We ran DFT (r2SCAN) on monoclinic silver cadmium bismuth oxide Ag3Cd2BiO6 (space group #12) and found that its min. Bi–1NN distance is 2.122 Å and its largest Bi–ligand distance in the first coordination shell is 2.124 Å.